First-principles data

ZnSiO<sub>3</sub> in Ibam, no. 72, under uniaxial strain of +1.2% in the [001] direction by PBE → theoretical min. direct gap 3.506 eV